Relaxed structures from a DFT study of O on As's site next to Si on Al's site in AlAs (F-43m)

They can include metastable forms and reference structures, such as a clean host or a free molecule. Learned potentials proposed many of the starting structures, and made any amorphous part.

A periodic cell (Al127As127OSi, charge +2), relaxed in r2SCAN:
256
Lattice="-11.3574 11.3574 11.3574 11.3574 -11.3574 11.3574 11.3574 11.3574 -11.3574" pbc="T T T"
As 7.115 7.108 -7.11
As 9.941 9.952 -7.111
Al 17.009 5.685 -5.683
Al 8.537 8.524 -5.686
Al 14.183 8.529 -5.687
As 4.307 7.121 -4.272
As 9.952 7.101 -4.27
As 15.595 7.102 -4.263
As 7.111 9.941 -4.262
As 7.087 15.603 -4.265
Al 3.147 5.373 -3.13
Al 8.558 5.667 -2.851
Al 11.367 8.529 -2.85
Al 17.018 2.835 -2.831
Al 14.185 5.676 -2.837
Al 5.753 8.503 -2.824
Al 8.537 11.365 -2.845
Al 5.662 14.184 -2.841
Al 2.839 17.038 -2.839
As 7.115 1.406 -1.408
As 18.456 1.434 -1.415
As 4.306 4.233 -1.384
As 9.951 4.249 -1.414
As 15.598 4.252 -1.414
As 7.155 7.097 -1.418
As 12.769 7.097 -1.418
As 9.952 9.949 -1.422
As 4.307 9.951 -1.442
As 1.414 12.787 -1.415
As 7.115 12.789 -1.429
As 4.26 15.616 -1.421
As 1.422 18.456 -1.418
Al 5.665 0.005 0.003
Al 17.033 0.006 0.007
Al 22.704 -0.001 0.002
Al 8.534 2.833 0.006
Al 14.187 2.827 0.013
Al 2.79 2.861 0.005
Al 5.749 5.691 -0.012
Al 11.367 5.665 0.014
Al 17.009 5.672 0.007
Al 8.558 8.53 0.012
Al 14.185 8.516 0.003
Al 5.728 11.393 0.021
Al 2.845 14.209 0.005
Al 3.147 8.809 0.305
As 1.364 4.461 1.218
As 1.416 -1.414 1.415
As 7.091 -1.415 1.424
As 12.776 -1.425 1.424
As 18.445 -1.413 1.433
As 4.238 1.446 1.406
As 9.942 1.408 1.431
As 15.605 1.408 1.437
As 12.768 4.23 1.449
As 7.109 4.253 1.426
As 18.443 4.261 1.418
As 4.306 7.063 1.446
As 9.951 7.093 1.43
As 15.598 7.092 1.427
As 7.12 9.941 1.426
As 12.772 9.939 1.423
As 1.387 9.952 1.447
As 4.263 12.78 1.42
As 1.414 15.616 1.414
Al 0.004 2.948 2.731
Al 5.675 -2.832 2.847
Al 2.825 0.019 2.829
Al 8.51 0.003 2.844
Al 19.875 0.016 2.835
Al 5.665 2.843 2.835
Al 17.027 2.835 2.844
Al 2.79 5.674 2.818
Al 8.534 5.673 2.846
Al -0.001 14.188 2.823
Al 5.683 14.206 2.847
Al 2.833 17.039 2.834
Al -0.002 19.879 2.833
Al 17.02 -2.838 2.853
Al 14.185 -0.015 2.86
Al 11.357 2.797 2.881
Al 14.187 5.666 2.852
Al -0.026 8.495 2.863
Al 5.725 8.535 2.876
Al 11.364 8.518 2.85
Al 2.856 11.386 2.872
Al 8.533 11.369 2.853
As 4.243 -1.408 4.249
As 1.401 1.491 4.188
As -1.419 4.273 4.235
As 4.238 4.273 4.233
As -1.417 15.608 4.247
As 7.1 -4.257 4.278
As 9.933 -1.431 4.268
As 15.582 -1.439 4.304
As 12.76 1.346 4.333
As 7.087 1.423 4.256
As 18.444 1.415 4.264
As 9.942 4.248 4.271
As 15.605 4.241 4.271
As 1.416 7.099 4.262
As 7.115 7.087 4.273
As 12.776 7.094 4.268
As -1.429 9.936 4.26
As 4.263 9.935 4.264
As 9.94 9.937 4.266
As 1.409 12.78 4.265
As 7.097 12.779 4.262
As 4.247 15.616 4.253
As 1.416 18.459 4.251
Al 0.002 0.043 5.636
Al -5.629 17.015 5.643
Al 11.36 -5.653 5.673
Al 14.148 -2.873 5.706
Al 8.499 -2.81 5.687
Al 5.656 0.01 5.668
Al 17.026 -0.007 5.686
Al -2.84 2.843 5.663
Al 8.51 2.835 5.676
Al 14.185 2.819 5.693
Al 2.825 2.85 5.66
Al -0.011 5.677 5.68
Al 5.665 5.676 5.674
Al 11.356 5.678 5.687
Al 17.033 5.672 5.673
Al -2.849 8.509 5.678
Al 2.839 8.515 5.687
Al 8.525 8.522 5.693
Al 14.193 8.515 5.685
Al -5.675 11.347 5.674
Al -0.002 11.347 5.683
Al 5.682 11.362 5.689
Al 11.356 11.353 5.689
Al -2.824 14.184 5.667
Al 2.839 14.2 5.683
Al 8.507 14.198 5.687
Al 0.006 17.03 5.666
Al 11.327 -0.088 5.767
As 1.408 -1.393 7.072
As 7.066 -1.419 7.098
As -1.417 1.432 7.084
As 4.243 1.43 7.087
As 9.933 1.411 7.11
As 15.582 1.375 7.118
As 1.416 4.264 7.093
As 7.091 4.255 7.093
As 12.776 4.255 7.104
As -7.096 7.095 7.096
As -1.43 7.093 7.098
As 4.259 7.097 7.099
As 9.938 7.096 7.106
As -4.261 9.933 7.098
As 1.417 9.931 7.1
As 7.096 9.938 7.103
As 12.774 9.936 7.106
As -7.095 12.772 7.101
As -1.417 12.77 7.099
As 4.251 12.773 7.099
As 9.929 12.777 7.1
As -4.238 15.611 7.095
As 1.414 15.613 7.097
As 7.064 15.612 7.083
As 9.928 -4.249 7.15
As 12.687 -1.628 7.307
Al 11.332 -8.541 8.542
Al 8.456 -5.706 8.522
Al 5.647 -2.841 8.52
Al 2.826 0.008 8.508
Al 8.499 -0.009 8.488
Al -0.002 2.846 8.514
Al 5.675 2.832 8.511
Al 11.347 2.85 8.517
Al -2.852 5.671 8.517
Al 2.839 5.675 8.517
Al 8.508 5.68 8.516
Al -5.682 8.515 8.518
Al -0.004 8.508 8.518
Al 5.676 8.518 8.522
Al 11.353 8.518 8.528
Al -8.519 11.349 8.521
Al -2.832 11.344 8.514
Al 2.836 11.351 8.522
Al 8.509 11.358 8.528
Al -5.632 14.16 8.501
Al 0.007 14.186 8.518
Al 14.148 -0.027 8.552
Si 11.253 -3.063 8.742
O 11.881 -4.142 9.821
As 9.935 -7.062 9.912
As 7.068 -4.261 9.94
As 9.928 -1.471 9.928
As 4.237 -1.416 9.934
As 1.416 1.428 9.935
As 7.1 1.401 9.936
As -1.421 4.264 9.935
As 4.261 4.254 9.937
As 9.929 4.259 9.937
As -4.263 7.097 9.937
As 1.422 7.097 9.937
As 7.094 7.099 9.939
As -7.099 9.937 9.94
As -1.419 9.93 9.94
As 4.261 9.94 9.941
As 9.928 9.938 9.943
As 1.418 12.768 9.942
Al 11.305 -5.364 11.042
Al 11.36 0.006 11.332
Al 8.513 2.834 11.348
Al 8.519 -8.494 11.356
Al 8.456 -2.843 11.385
Al 0.006 0.013 11.363
Al 5.652 0.005 11.351
Al 2.833 2.845 11.354
Al -2.831 2.853 11.364
Al -5.679 5.682 11.36
Al -0.004 5.685 11.355
Al 5.678 5.676 11.354
Al 11.354 5.681 11.351
Al -8.519 8.519 11.362
Al -2.85 8.521 11.356
Al 2.839 8.518 11.356
Al 8.506 8.52 11.365
Al -0.001 11.35 11.358
As 9.935 -4.233 12.741
As 9.938 -9.914 12.763
As 7.064 -1.404 12.781
As -1.417 1.432 12.786
As 4.248 1.426 12.777
As 9.93 1.396 12.761
As -4.258 4.264 12.783
As 1.414 4.265 12.778
As 7.099 4.253 12.772
As -7.096 7.1 12.782
As -1.429 7.1 12.777
As 4.26 7.099 12.778
As 9.937 7.101 12.772
Al 8.519 -5.677 14.173
Al 5.661 -2.847 14.201
Al 2.839 -0.004 14.194
Al 8.507 -0.008 14.196
Al 5.683 2.832 14.188
Al -0.001 2.856 14.206
Al -2.844 5.688 14.202
Al 2.845 5.674 14.185
Al 8.526 5.672 14.183
Al -0.011 8.519 14.186
As 7.098 -4.264 15.602
As 4.251 -1.42 15.621
As 1.409 1.414 15.614
As 7.097 1.417 15.615
As -1.427 4.275 15.64
As 4.263 4.259 15.614
As 1.414 7.094 15.607
Al 2.856 2.807 17.007
As 1.387 4.232 18.441
As 1.416 1.417 21.294

A periodic cell (Al127As127OSi, charge +1, net moment 1 μB), relaxed in r2SCAN:
256
Lattice="-11.3574 11.3574 11.3574 11.3574 -11.3574 11.3574 11.3574 11.3574 -11.3574" pbc="T T T"
Al 11.73 8.653 -8.653
Al 8.547 11.323 -8.54
As 10.085 9.924 -7.225
As 7.121 7.113 -7.112
As 12.82 7.101 -7.1
As 7.133 12.765 -7.123
Al 8.597 8.527 -5.753
Al 5.695 5.685 -5.684
Al 11.36 5.693 -5.692
Al 5.698 11.356 -5.69
As 7.095 4.257 -4.256
As 12.774 4.268 -4.267
As 4.268 7.094 -4.261
As 9.946 7.107 -4.27
As 7.149 9.93 -4.307
As 4.272 12.779 -4.265
Al 17.007 2.855 -2.854
Al 5.707 8.517 -2.865
Al 5.677 2.832 -2.831
Al 11.351 2.844 -2.843
Al 2.843 5.677 -2.833
Al 8.519 5.682 -2.847
Al 14.186 5.677 -2.83
Al 11.359 8.522 -2.838
Al 2.849 11.359 -2.843
Al 8.522 11.354 -2.846
Al 5.674 14.205 -2.838
Al 2.83 17.111 -2.759
As 7.089 1.411 -1.41
As 12.773 1.423 -1.422
As 18.419 1.433 -1.432
As 4.234 4.224 -1.407
As 9.929 4.259 -1.42
As 15.606 4.262 -1.412
As 1.425 7.103 -1.42
As 7.091 7.085 -1.421
As 12.77 7.1 -1.414
As 4.277 9.933 -1.438
As 9.934 9.935 -1.418
As 1.422 12.776 -1.422
As 7.098 12.778 -1.427
As 4.25 15.628 -1.41
As 1.433 18.583 -1.271
Al 5.664 -0.006 0.006
Al 11.355 0.002 -0.001
Al 17.017 0.001 -0.001
Al 2.816 2.81 0.035
Al 8.51 2.835 0.004
Al 14.188 2.839 0.005
Al 5.666 5.659 0.002
Al 11.35 5.676 0.003
Al 2.85 8.523 -0.004
Al 8.513 8.508 -0.001
Al 5.681 11.355 -0.006
Al 2.835 14.196 0.003
Al 0.005 17.05 0.006
As 7.093 -1.425 1.425
As 12.779 -1.417 1.418
As 18.449 -1.415 1.416
As 4.131 1.272 1.434
As 9.938 1.423 1.423
As 15.611 1.421 1.426
As 7.049 4.208 1.428
As 1.414 4.265 1.416
As 12.773 4.26 1.425
As -1.422 7.103 1.426
As 4.26 7.095 1.418
As 9.918 7.08 1.425
As 1.417 9.935 1.418
As 7.097 9.933 1.416
As -1.423 12.776 1.423
As 4.257 12.772 1.414
As 1.424 15.622 1.425
As -1.272 18.583 1.434
O 1.813 -1.814 1.814
Al 2.704 -0.373 2.705
Al 11.358 -2.836 2.837
Al 17.032 -2.84 2.84
Al 8.518 -0.003 2.836
Al 0.033 2.81 2.817
Al 5.603 2.759 2.831
Al 11.355 2.844 2.85
Al 17.037 2.833 2.844
Al 8.491 5.649 2.841
Al -2.834 5.677 2.844
Al 2.839 5.682 2.84
Al 14.197 5.676 2.843
Al 5.681 8.515 2.84
Al 11.352 8.507 2.835
Al -2.844 11.359 2.85
Al 2.836 11.356 2.837
Al 8.518 11.353 2.832
Al 0.002 14.196 2.836
Al 5.68 14.188 2.83
Al -2.76 17.111 2.831
Al 5.709 -2.866 2.867
Al 14.191 0.005 2.851
Al -0.006 8.523 2.851
Al 2.865 17.005 2.867
As 1.433 1.272 4.132
As -1.408 4.224 4.235
As 4.244 4.236 4.245
As 7.095 12.77 4.25
As 7.124 -4.275 4.275
As 12.782 -4.255 4.255
As 4.256 -1.463 4.257
As 9.942 -1.413 4.258
As 15.619 -1.417 4.261
As 7.086 1.41 4.251
As 12.781 1.438 4.278
As 9.935 4.265 4.273
As 15.62 4.261 4.269
As -4.262 7.094 4.269
As 1.417 7.095 4.261
As 7.095 7.089 4.264
As 12.774 7.097 4.263
As -1.439 9.933 4.278
As 4.254 9.932 4.255
As 9.936 9.932 4.255
As -4.266 12.779 4.273
As 1.413 12.772 4.258
As -1.411 15.628 4.251
As 4.274 15.59 4.276
Al 2.83 2.759 5.604
Al 5.682 -5.683 5.683
Al 11.355 -5.668 5.669
Al 2.865 -2.866 5.71
Al 8.526 -2.83 5.681
Al 14.2 -2.84 5.682
Al 0.005 -0.006 5.665
Al 5.664 -0.003 5.665
Al 11.359 0.007 5.682
Al -2.833 2.832 5.678
Al 8.509 2.838 5.676
Al 14.197 2.866 5.709
Al -5.685 5.685 5.696
Al 0.001 5.659 5.667
Al 5.672 5.662 5.673
Al 11.358 5.691 5.699
Al -2.867 8.517 5.709
Al 2.839 8.515 5.682
Al 8.523 8.514 5.681
Al -5.691 11.356 5.699
Al -0.007 11.355 5.682
Al 5.668 11.359 5.669
Al -2.839 14.205 5.676
Al 2.829 14.188 5.681
As 7.098 -7.099 7.099
As 12.782 -7.089 7.089
As 4.274 -4.275 7.125
As 9.944 -4.249 7.096
As 1.424 -1.425 7.094
As 7.089 -1.417 7.09
As 12.781 -1.416 7.098
As -1.411 1.411 7.09
As 4.25 1.41 7.087
As 9.936 1.427 7.099
As 1.427 4.208 7.05
As -4.257 4.257 7.096
As 7.1 4.262 7.101
As 12.785 4.307 7.15
As -7.113 7.113 7.122
As -1.422 7.085 7.093
As 4.263 7.089 7.097
As 9.949 7.123 7.134
As -4.308 9.929 7.15
As 1.415 9.933 7.098
As 7.088 9.932 7.089
As -7.124 12.765 7.134
As -1.428 12.778 7.099
As 4.248 12.77 7.096
Al 11.296 -8.467 8.467
Al 8.502 -5.65 8.503
Al 5.68 -2.83 8.527
Al 11.361 -2.831 8.519
Al 2.835 -0.003 8.519
Al 8.513 0.006 8.514
Al 0.003 2.835 8.511
Al 5.674 2.838 8.51
Al 11.36 2.847 8.523
Al 2.839 5.649 8.492
Al -2.848 5.682 8.52
Al 8.525 5.68 8.526
Al -0.002 8.508 8.514
Al 5.68 8.514 8.525
Al 11.391 8.541 8.548
Al -8.541 11.323 8.548
Al -2.847 11.354 8.523
Al 2.831 11.353 8.519
Al 8.466 11.419 8.467
Al -5.755 8.527 8.599
As 12.699 -9.915 9.915
As 9.924 -7.062 9.925
As 7.095 -4.249 9.945
As 4.257 -1.413 9.943
As 9.934 -1.416 9.935
As 1.422 1.423 9.94
As 7.098 1.427 9.937
As -1.421 4.259 9.931
As 4.272 4.265 9.936
As 9.946 4.268 9.947
As -4.272 7.107 9.948
As 1.424 7.08 9.919
As -1.419 9.935 9.935
As 4.253 9.932 9.937
As 9.914 10.015 9.916
As 7.133 7.123 9.95
As -7.226 9.924 10.086
Si 11.223 -11.223 11.224
Al 8.466 -8.466 11.297
Al 5.667 -5.668 11.356
Al 11.356 -5.661 11.357
Al 2.835 -2.836 11.359
Al 8.518 -2.831 11.362
Al -0.002 0.002 11.356
Al 5.681 0.007 11.36
Al 11.355 0.002 11.356
Al -2.844 2.844 11.352
Al 2.849 2.844 11.356
Al 8.522 2.847 11.361
Al -5.693 5.693 11.361
Al 0.002 5.676 11.351
Al 5.698 5.691 11.359
Al -2.84 8.522 11.361
Al 2.833 8.507 11.353
Al 8.547 8.541 11.392
Al -8.654 8.653 11.731
As 9.914 -9.915 12.7
As 7.088 -7.089 12.784
As 4.254 -4.255 12.783
As 1.417 -1.417 12.78
As 7.097 -1.416 12.782
As -1.424 1.423 12.774
As 4.277 1.438 12.782
As -4.268 4.267 12.775
As 1.424 4.26 12.774
As 7.149 4.307 12.786
As -7.102 7.101 12.821
As -1.415 7.1 12.771
As 4.261 7.097 12.775
Al 5.681 -2.84 14.201
Al 2.85 0.005 14.192
Al 0.004 2.839 14.189
Al 5.707 2.866 14.198
Al -2.831 5.677 14.188
Al 2.842 5.676 14.198
As 4.26 -1.417 15.62
As 1.425 1.421 15.612
As -1.413 4.261 15.607
As 4.268 4.261 15.622
Al 2.839 -2.84 17.033
Al -0.002 0.001 17.019
Al 2.843 2.833 17.038
Al -2.855 2.855 17.008
As -1.433 1.433 18.42
As 1.414 -1.415 18.45

A periodic cell (Al127As127OSi), relaxed in r2SCAN:
256
Lattice="-11.3574 11.3574 11.3574 11.3574 -11.3574 11.3574 11.3574 11.3574 -11.3574" pbc="T T T"
Al 11.741 8.658 -8.658
Al 8.575 11.356 -8.567
As 10.084 9.926 -7.232
As 7.123 7.115 -7.115
As 12.814 7.094 -7.094
As 7.135 12.763 -7.126
Al 8.604 8.534 -5.763
Al 5.698 5.688 -5.687
Al 11.362 5.689 -5.689
Al 5.702 11.359 -5.695
As 7.095 4.257 -4.257
As 12.774 4.263 -4.263
As 4.268 7.094 -4.262
As 9.945 7.108 -4.272
As 7.149 9.929 -4.309
As 4.272 12.778 -4.266
Al 5.709 8.518 -2.868
Al 8.523 11.355 -2.85
Al 5.671 2.834 -2.834
Al 11.352 2.841 -2.841
Al 17.014 2.849 -2.849
Al 2.843 5.671 -2.836
Al 8.519 5.684 -2.849
Al 14.189 5.675 -2.829
Al 11.36 8.522 -2.842
Al 2.849 11.359 -2.844
Al 5.673 14.207 -2.838
Al 2.823 17.12 -2.753
As 7.085 1.41 -1.41
As 12.775 1.421 -1.421
As 18.425 1.435 -1.434
As 4.231 4.222 -1.405
As 9.929 4.259 -1.42
As 15.608 4.261 -1.412
As 1.425 7.098 -1.42
As 7.091 7.085 -1.421
As 12.77 7.1 -1.415
As 4.277 9.932 -1.438
As 9.934 9.935 -1.419
As 1.422 12.777 -1.422
As 7.098 12.778 -1.428
As 4.249 15.63 -1.411
As 1.431 18.59 -1.272
Al 5.655 -0.007 0.007
Al 11.356 0.001 -0.001
Al 17.034 0.001 -0.001
Al 2.79 2.782 0.001
Al 8.506 2.834 0.002
Al 14.193 2.838 0.006
Al 5.662 5.655 -0.002
Al 11.35 5.675 0.003
Al 2.848 8.519 -0.006
Al 8.513 8.508 -0.002
Al -0.002 11.359 -0.001
Al 5.681 11.355 -0.006
Al 2.834 14.199 0.004
Al 0.007 17.06 0.007
Si 0.078 -0.079 0.079
As 7.091 -1.425 1.426
As 12.781 -1.417 1.417
As 18.466 -1.413 1.413
As 4.124 1.272 1.432
As 9.938 1.423 1.423
As 15.616 1.42 1.425
As 1.412 4.248 1.413
As 7.048 4.207 1.428
As 12.774 4.26 1.425
As -1.421 7.098 1.425
As 4.258 7.092 1.418
As 9.919 7.08 1.426
As 1.416 9.933 1.417
As 7.097 9.932 1.417
As -1.423 12.777 1.423
As 4.257 12.772 1.413
As 1.425 15.624 1.426
As -1.273 18.59 1.432
O 1.907 -1.907 1.907
Al 2.698 -0.384 2.699
Al 11.36 -2.835 2.836
Al 17.045 -2.83 2.831
Al 8.515 -0.004 2.835
Al 14.196 0.007 2.849
Al 0 2.782 2.791
Al 5.594 2.753 2.824
Al 11.355 2.844 2.85
Al 17.043 2.836 2.843
Al 8.489 5.648 2.84
Al -2.837 5.671 2.843
Al 2.83 5.669 2.831
Al 14.196 5.678 2.846
Al -0.007 8.519 2.849
Al 5.679 8.511 2.839
Al 11.35 8.509 2.839
Al -2.844 11.359 2.85
Al 2.835 11.355 2.836
Al 8.519 11.351 2.836
Al 0.003 14.199 2.835
Al 5.681 14.187 2.832
Al -2.754 17.12 2.824
Al 5.703 -2.867 2.868
Al 2.867 17.011 2.868
As 1.431 1.272 4.125
As -1.406 4.222 4.232
As 4.242 4.234 4.243
As 7.124 -4.275 4.275
As 12.782 -4.253 4.254
As 4.263 -1.457 4.264
As 9.942 -1.413 4.257
As 15.623 -1.418 4.258
As 7.084 1.411 4.25
As 12.782 1.438 4.278
As 9.936 4.266 4.273
As 15.621 4.262 4.269
As -4.262 7.094 4.269
As 1.417 7.092 4.258
As 7.095 7.088 4.264
As 12.775 7.099 4.266
As -1.439 9.932 4.278
As 4.253 9.932 4.254
As 9.937 9.932 4.26
As -4.267 12.778 4.273
As 1.412 12.772 4.257
As 7.096 12.77 4.251
As -1.412 15.63 4.25
As 4.274 15.59 4.275
Al 2.823 2.753 5.595
Al 5.684 -5.685 5.685
Al 11.36 -5.671 5.671
Al 2.867 -2.867 5.704
Al 8.527 -2.832 5.682
Al 14.203 -2.839 5.679
Al 0.007 -0.007 5.655
Al 5.668 -0.006 5.669
Al 11.36 0.007 5.682
Al -2.834 2.834 5.672
Al 8.508 2.838 5.674
Al 14.197 2.868 5.709
Al -5.688 5.688 5.699
Al -0.003 5.655 5.663
Al 5.669 5.659 5.67
Al 11.355 5.695 5.703
Al -2.869 8.518 5.709
Al 2.839 8.511 5.679
Al 8.521 8.514 5.687
Al -5.695 11.359 5.703
Al -0.007 11.355 5.682
Al 5.67 11.354 5.671
Al -2.839 14.207 5.674
Al 2.831 14.187 5.682
As 1.428 4.207 7.048
As 7.099 -7.099 7.1
As 12.777 -7.091 7.091
As 4.274 -4.275 7.125
As 9.945 -4.251 7.096
As 1.425 -1.425 7.091
As 7.094 -1.417 7.094
As 12.782 -1.417 7.098
As -1.411 1.41 7.085
As 4.249 1.411 7.085
As 9.936 1.428 7.099
As -4.258 4.257 7.096
As 7.1 4.262 7.1
As -7.116 7.115 7.124
As -1.421 7.085 7.092
As 4.263 7.088 7.096
As 9.951 7.126 7.136
As 1.417 9.933 7.098
As 7.09 9.938 7.091
As -7.126 12.763 7.136
As -1.428 12.778 7.099
As 4.25 12.77 7.096
As 12.785 4.309 7.15
As -4.31 9.929 7.15
Al 11.315 -8.491 8.491
Al 8.508 -5.657 8.508
Al 5.681 -2.832 8.528
Al 11.363 -2.836 8.52
Al 2.834 -0.004 8.516
Al 8.516 0.005 8.517
Al 0.002 2.834 8.507
Al 5.673 2.838 8.508
Al 11.359 2.85 8.524
Al 2.839 5.648 8.489
Al -2.85 5.684 8.519
Al 8.523 5.686 8.524
Al -0.002 8.508 8.514
Al 5.686 8.514 8.521
Al -2.851 11.355 8.524
Al 2.836 11.351 8.52
Al 8.49 11.399 8.491
Al -5.763 8.534 8.604
Al 11.358 8.567 8.576
Al -8.567 11.356 8.576
As 12.654 -9.94 9.94
As 9.922 -7.069 9.923
As 7.096 -4.251 9.945
As 4.257 -1.413 9.943
As 9.936 -1.418 9.936
As 1.422 1.423 9.938
As 7.098 1.428 9.937
As -1.421 4.259 9.93
As 4.272 4.266 9.937
As 9.946 4.272 9.947
As -4.273 7.108 9.946
As 1.425 7.08 9.919
As -1.42 9.935 9.935
As 4.259 9.932 9.937
As 9.939 10.06 9.94
As 7.135 7.126 9.952
As -7.233 9.926 10.085
Al 8.49 -8.491 11.316
Al 5.67 -5.671 11.361
Al 11.356 -5.677 11.356
Al 2.835 -2.835 11.36
Al 8.519 -2.836 11.364
Al -0.001 0.001 11.356
Al 5.681 0.007 11.36
Al -2.842 2.841 11.353
Al 2.849 2.844 11.356
Al 8.523 2.85 11.36
Al -5.69 5.689 11.363
Al 0.002 5.675 11.351
Al 5.702 5.695 11.356
Al -2.843 8.522 11.361
Al 2.838 8.509 11.351
Al 8.575 8.567 11.358
Al -8.659 8.658 11.742
As 9.939 -9.939 12.655
As 7.09 -7.091 12.777
As 4.253 -4.253 12.783
As 1.416 -1.417 12.782
As 7.097 -1.417 12.782
As -1.422 1.421 12.776
As 4.277 1.438 12.783
As -4.264 4.263 12.775
As 1.424 4.26 12.775
As 7.149 4.309 12.786
As -7.094 7.094 12.814
As -1.415 7.1 12.771
As 4.265 7.099 12.775
Al 5.679 -2.839 14.204
Al 2.848 0.007 14.196
Al 0.005 2.838 14.194
Al 5.709 2.868 14.197
Al -2.83 5.675 14.189
Al 2.846 5.678 14.197
As 4.258 -1.418 15.623
As 1.425 1.42 15.617
As -1.413 4.261 15.608
As 4.268 4.262 15.621
Al 2.83 -2.83 17.046
Al -0.002 0.001 17.034
Al -2.85 2.849 17.015
Al 2.843 2.836 17.044
As -1.435 1.435 18.426
As 1.412 -1.413 18.467
